Within rVV10, ZrSSe [P2/m] is found to have a hole effective mass (harmonic mean over directions) of 0.520 mₑ.